ZrBa$_6$O$_8$ (space group Fm$\bar{3}$m, no. 225)
functional: r2SCAN
static dielectric constant κ: 23.8

FeMnY$_2$O$_6$ (space group P2$_1$/c, no. 14)
functional: r²SCAN+U, with HSE06's ε∞
static dielectric constant κ: 20.9